Simulation summary

individual cobalt atom on otherwise adsorbate-free NiSi(010) (Pnma indexing, smallest lattice constant b), adsorbate–surface reactions permitted / RPBE (remark: the same calculation in r2SCAN+rVV10 missed its lab check; it reacts with the surface, and a lower structure may well be missing; the thin slab distorts; the surface is metastable, as it has a lower form) / single-atom adsorption strength relative to the gas-phase atom (higher = more strongly bound): 4.62 eV
single Mo adatom on a free monolayer of MoS2, with one top S in 16 missing, adsorbed without reacting with the surface / r²SCAN+rVV10 (remark: this method missed its lab check) / single-atom adsorption strength relative to the gas-phase atom (higher = more strongly bound): 3.68 eV
single Ta adatom on α-cristobalite SiO2(101) with 4.9 single silanols per nm², adsorbed without reacting with the surface / HSE06+D3(BJ)//r²SCAN+rVV10 (remark: the same calculation in r2SCAN+rVV10 missed its lab check; rests on an intact structure that is metastable against reacting with the surface) / single-atom adsorption strength relative to the gas-phase atom (higher = more strongly bound): 1.15 eV
isolated Pt adatom on Ag(111), adsorbed without reacting with the surface / r²SCAN+rVV10 (remark: this method missed its lab check) / single-atom adsorption strength relative to the gas-phase atom (higher = more strongly bound): 4.04 eV
lone Rh adatom on otherwise adsorbate-free α-Al$_{2}$O$_{3}$(0001), adsorbed without reacting with the surface / r²SCAN+rVV10 (remark: this method missed its lab check) / single-atom adsorption strength relative to the gas-phase atom (higher = more strongly bound): 2.11 eV
a single Ru adatom on Si(100)-(2×1), with one Cl on each dimer atom, including any reaction with the surface / HSE06+D3(BJ)//r²SCAN+rVV10 (remark: the same calculation in r2SCAN+rVV10 missed its lab check; an atom lies within the surface; it reacts with the surface, and a lower structure may well be missing) / single-atom adsorption strength relative to the gas-phase atom (higher = more strongly bound): 4.28 eV
isolated Ti adatom on clean β-Si$_{3}$N$_{4}$(0001), adsorbate–surface reactions permitted / PBEsol (remark: the same calculation in r2SCAN+rVV10 missed its lab check; it reacts with the surface, and a lower structure may well be missing; the surface is metastable, as it has a lower form) / single-atom adsorption strength relative to the gas-phase atom (higher = more strongly bound): 7.27 eV
a single Co adatom on bare TiN(111), ending in Ti, unreacted with the surface / r²SCAN+rVV10 (remark: this method missed its lab check; the slab's magnetism may be an artefact) / single-atom adsorption strength relative to the gas-phase atom (higher = more strongly bound): 4.17 eV
isolated molybdenum atom adsorbed on the graphene basal plane, adsorbed without reacting with the surface / r²SCAN+rVV10 (remark: this method missed its lab check) / single-atom adsorption strength relative to the gas-phase atom (higher = more strongly bound): 0.29 eV
single Ir adatom on chlorinated monoclinic HfO2(-111), with 2.3 terminal Cl and 6.9 bridging Cl per nm², adsorbate–surface reactions permitted / rev-vdW-DF2 (remark: the same calculation in r2SCAN+rVV10 missed its lab check; it reacts with the surface, and a lower structure may well be missing) / single-atom adsorption strength relative to the gas-phase atom (higher = more strongly bound): 4.32 eV
isolated Al adatom on Rh(111), adsorbed without reacting with the surface / PBEsol (remark: the same calculation in r2SCAN+rVV10 missed its lab check) / single-atom adsorption strength relative to the gas-phase atom (higher = more strongly bound): 4.75 eV
isolated Cu atom on Ru(0001) precovered with 1 ML of fcc-site H, adsorbed without reacting with the surface / RPBE (remark: the same calculation in r2SCAN+rVV10 missed its lab check) / single-atom adsorption strength relative to the gas-phase atom (higher = more strongly bound): 1.89 eV